Task: estimate the r2SCAN-D4//ωB97X-D3(BJ) result for the gas-phase dissociative ionization e⁻ + Zr(NH2)3(NMe2) → Zr(NH2)3 + NMe2⁺ (rearranged) + 2 e⁻ (remark: not checked against measurements).
Answer: 0 K thermochemical threshold energy 9.47 eV

Q: What does CCSD(T)//ωB97X-D3(BJ) give for the gas-phase dissociative ionization e⁻ + Si(nBu)Cl3 → Si(nBu)Cl2 + Cl⁺ + 2 e⁻ (remark: not checked against measurements)?
A: The 0 K thermochemical threshold energy is 17.72 eV.

Task: estimate the r2SCAN-D4//ωB97X-D3(BJ) result for the gas-phase dissociative ionization e⁻ + MnCp(CO)2(PH3) → MnCp(CO)(PH3)⁺ + CO + 2 e⁻ (remark: not checked against measurements; a ground state's spin is unsure).
Answer: 0 K thermochemical threshold energy 9.09 eV

Task: estimate the B2GP-PLYP-D3(BJ)//ωB97X-D3(BJ) result for the gas-phase dissociative ionization e⁻ + MgCp(CF3) → MgCp⁺ + CF3 + 2 e⁻ (remark: not checked against measurements).
Answer: 0 K thermochemical threshold energy 9.50 eV

Task: estimate the ωB97M-V//ωB97X-D3(BJ) result for the gas-phase dissociative electron attachment e⁻ + MgCp(tBu) → Mg(tBu) + Cp⁻ (remark: not checked against measurements).
Answer: 0 K thermochemical threshold energy 1.80 eV

Q: What does r2SCAN-D4//ωB97X-D3(BJ) give for the gas-phase dissociative ionization e⁻ + TeH(NEt2) → Te(NEt2)⁺ + H + 2 e⁻ (remark: not checked against measurements; a ground state's spin is unsure)?
A: The 0 K thermochemical threshold energy is 9.60 eV.

Q: What does CCSD(T)//ωB97X-D3(BJ) give for the gas-phase ion-pair formation e⁻ + SeH(SMe) → SeH⁻ + SMe⁺ (rearranged) + e⁻ (remark: not checked against measurements)?
A: The 0 K thermochemical threshold energy is 8.05 eV.

Q: What does ωB97M-V//ωB97X-D3(BJ) give for the gas-phase ion-pair formation e⁻ + Mo(vtms)(CO)5 → Mo(vtms)(CO)4⁻ + CO⁺ + e⁻ (vtms: vinyltrimethylsilane) (remark: not checked against measurements)?
A: The 0 K thermochemical threshold energy is 14.00 eV.

Q: What does PBE0-D3(BJ)//ωB97X-D3(BJ) give for the gas-phase dissociative electron attachment e⁻ + NbF5(OMe2) → NbF5⁻ + Me2O (remark: not checked against measurements)?
A: The 0 K thermochemical threshold energy is -0.91 eV.

Q: What does PBE0-D3(BJ)//ωB97X-D3(BJ) give for the gas-phase dissociative electron attachment e⁻ + NbF4(NEtMe) → NbF4⁻ + NEtMe (remark: not checked against measurements)?
A: The 0 K thermochemical threshold energy is 1.60 eV.

Task: estimate the PBE0-D3(BJ)//ωB97X-D3(BJ) result for the gas-phase dissociative electron attachment e⁻ + SbMe2(NEtMe) → SbMe(NEtMe)⁻ + CH3 (remark: not checked against measurements).
Answer: 0 K thermochemical threshold energy 1.53 eV

Q: What does CCSD(T)//ωB97X-D3(BJ) give for the gas-phase dissociative electron attachment e⁻ + SeH(NEt2) → SeH⁻ + NEt2 (remark: not checked against measurements)?
A: The 0 K thermochemical threshold energy is -0.09 eV.

Q: What does PBE0-D3(BJ)//ωB97X-D3(BJ) give for the gas-phase dissociative electron attachment e⁻ + Sn(OH)(iPr-amd) → Sn(OH)⁻ + iPr-amd (iPr-amd: N,N'-diisopropylacetamidinato) (remark: not checked against measurements)?
A: The 0 K thermochemical threshold energy is 2.60 eV.

Q: What does ωB97M-V//ωB97X-D3(BJ) give for the gas-phase ion-pair formation e⁻ + Se(NH2)(NEt2) → Se(NEt2)⁺ + NH2⁻ + e⁻ (remark: not checked against measurements)?
A: The 0 K thermochemical threshold energy is 9.04 eV.

Task: estimate the r2SCAN-D4//ωB97X-D3(BJ) result for the gas-phase dissociative ionization e⁻ + Y(vinyl)3 → Y(vinyl)2⁺ + C2H3 + 2 e⁻ (remark: not checked against measurements).
Answer: 0 K thermochemical threshold energy 8.56 eV

Task: estimate the ωB97M-V//ωB97X-D3(BJ) result for the gas-phase dissociative electron attachment e⁻ + VCl3(OSiMe3) → VCl2(OSiMe3)⁻ + Cl (remark: not checked against measurements; far from the other functionals).
Answer: 0 K thermochemical threshold energy 0.69 eV

Q: What does CCSD(T)//ωB97X-D3(BJ) give for the gas-phase ion-pair formation e⁻ + GaCpCl2 → GaCl2⁻ + Cp⁺ + e⁻ (remark: not checked against measurements)?
A: The 0 K thermochemical threshold energy is 8.02 eV.

Q: What does B2GP-PLYP-D3(BJ)//ωB97X-D3(BJ) give for the gas-phase dissociative electron attachment e⁻ + GaMe2(iPr-amd) → GaMe(iPr-amd) + CH3⁻ (iPr-amd: N,N'-diisopropylacetamidinato) (remark: not checked against measurements)?
A: The 0 K thermochemical threshold energy is 3.35 eV.

Task: estimate the CCSD(T)//ωB97X-D3(BJ) result for the gas-phase dissociative ionization e⁻ + PtBr2(CO)2 → PtBr(CO)2 + Br⁺ + 2 e⁻ (remark: not checked against measurements).
Answer: 0 K thermochemical threshold energy 14.54 eV

Q: What does B2GP-PLYP-D3(BJ)//ωB97X-D3(BJ) give for the gas-phase ion-pair formation e⁻ + Si(GeH3)(NMe2)3 → Si(GeH3)(NMe2)2⁻ + NMe2⁺ (rearranged) + e⁻ (remark: not checked against measurements)?
A: The 0 K thermochemical threshold energy is 8.45 eV.

Task: estimate the CCSD(T)//ωB97X-D3(BJ) result for the gas-phase dissociative ionization e⁻ + IrCp(NH3) → IrCp + NH3⁺ + 2 e⁻ (remark: not checked against measurements).
Answer: 0 K thermochemical threshold energy 11.77 eV

Q: What does PBE0-D3(BJ)//ωB97X-D3(BJ) give for the gas-phase ion-pair formation e⁻ + BPhCl2 → BPhCl⁺ + Cl⁻ + e⁻ (remark: not checked against measurements)?
A: The 0 K thermochemical threshold energy is 8.03 eV.

Q: What does ωB97M-V//ωB97X-D3(BJ) give for the gas-phase dipolar dissociation e⁻ + Cr(CO)5(NH3) → Cr(CO)5⁻ + NH3⁺ + e⁻ (remark: not checked against measurements)?
A: The 0 K thermochemical threshold energy is 9.37 eV.

Q: What does r2SCAN-D4//ωB97X-D3(BJ) give for the gas-phase dissociative ionization e⁻ + Si(NMe2)4 → Si(NMe2)3 + NMe2⁺ (rearranged) + 2 e⁻ (remark: not checked against measurements)?
A: The 0 K thermochemical threshold energy is 9.80 eV.